Computed values

γ-iron disilicide, (110) facet, 3.8 Å film
functional: WC
near-Fermi-level density of states (DOS, window half-width ≈ 0.2 eV): 0.504 states/eV per atom

BaZnSn (P63/mmc, No. 194), (11-20) facet, 7.0 Å film
functional: GAM
theoretical band gap: 0.00 eV

Pb2SnS2Te (P-3m1, No. 164), (11-20) facet, 8.5 Å film
functional: DFT (LDA)
remark: doubtful: it includes the strain energy of another functional's geometry
specific surface energy: 0.38 J/m^2

Ca2Cu4SiGe (P-3m1, No. 164), Pd atom occupying a Cu lattice site (next to 3 Cu and 3 Si), 1 in 16
functional: DFT-HSE06
energy of substitution: -1.15 eV